Computed values

With PBEsol on HSE06 geometries, we obtain for a Cu_Zn center in wurtzite zinc(II) oxide (charge 0, spin 1/2, about Cs symmetry, nucleus: Zn with 4 O at 1.96 to 1.99 Å, 3.17 Å from the atom with the most spin, mean of 2 alike) (remark: not a gapped ground state in this method; its structure isn't quite that of the measured centre; the isotropic part lacks core polarization) an isotropic hyperfine coupling constant of ⁶⁷Zn of -2.23 MHz and a ⁶⁷Zn anisotropic hyperfine constant b (A∥ = a + 2b) of -0.62 MHz.